DFT results

Task: estimate the HSE06+BSE result for InMoO4F (space group C2/m) (+3% uniaxial strain along [001]) (remark: doubtful: the k-points may have missed a band edge, or a crossing of bands).
Answer: Eb (lowest direct exciton) 2.207 eV

In experiments on YVO4 (I41/amd), the refractive index is 2.1 (tetragonal, single crystal, average index).
Task: estimate the HSE06+BSE result for YVO4 (space group I41/amd).
Answer: Eb (lowest direct exciton) 1.077 eV, spectral position of the lowest-energy bright exciton 3.971 eV and RI at 589 nm (incl. excitons) 2.113

Task: estimate the HSE06+BSE result for delafossite cuprous aluminate (space group #166).
Answer: Eb (lowest direct exciton) 0.650 eV, spectral position of the lowest-energy bright exciton 3.607 eV and RI at 589 nm (incl. excitons) 2.458

Experiment gives unstrained GeO2 (quartz, P3121) a refractive index of 1.735.
Q: What does HSE06+BSE give for alpha-cristobalite GeO2 (space group P41212) (-0.5% biaxial strain in the (100) plane)?
A: The Eb (lowest direct exciton) is 0.891 eV and the RI at 589 nm (incl. excitons) is 1.791.

Task: estimate the HSE06+BSE result for Cs3FBr2 (space group P-3m1).
Answer: Eb (lowest direct exciton) 0.888 eV, spectral position of the lowest-energy bright exciton 4.663 eV and RI at 589 nm (incl. excitons) 1.756

Q: What does HSE06+BSE give for lutetium orthovanadate (space group #63) (remark: doubtful)?
A: The Eb (lowest direct exciton) is 1.566 eV, the spectral position of the lowest-energy bright exciton is 3.548 eV and the RI at 589 nm (incl. excitons) is 2.051.

Q: What does HSE06+BSE give for Ca₂MoO₅ (space group #5) (at 3 GPa)?
A: The Eb (lowest direct exciton) is 1.708 eV, the spectral position of the lowest-energy bright exciton is 3.376 eV and the RI at 589 nm (incl. excitons) is 2.046.

Q: What does HSE06+BSE give for Zr₃SiO₈ (space group #121)?
A: The Eb (lowest direct exciton) is 0.736 eV, the spectral position of the lowest-energy bright exciton is 5.408 eV and the RI at 589 nm (incl. excitons) is 2.195.